When tetragonal K2MgGeS4 (space group I-42m) is calculated with derived from G0W0 with the Bethe-Salpeter equation (from r2SCAN), the calculated distance of the optical gap E_opt from 4.4 eV is 0.22 eV.